Computed values

1. CsSn3As3 (space group Pnma), temperature: 300: DFT (r2SCAN) phonon thermal conductivity along the c axis at room temperature from r2SCAN Boltzmann transport calculations 0.24 W/(m K)
2. rhombohedral NaIO3 (space group R3c), temperature: 300: DFT (r2SCAN) phonon thermal conductivity along the c axis at room temperature from r2SCAN Boltzmann transport calculations 1.21 W/(m K)
3. tetragonal BaSnGeAs2 (space group P42mc), temperature: 300: DFT (r2SCAN) phonon thermal conductivity along the c axis at room temperature from r2SCAN Boltzmann transport calculations 0.84 W/(m K)
4. monoclinic CsHgAlTe3 (cesium mercury aluminum telluride) (space group C2/c), temperature: 300: DFT (r2SCAN) phonon thermal conductivity along the c axis at room temperature from r2SCAN Boltzmann transport calculations 0.17 W/(m K)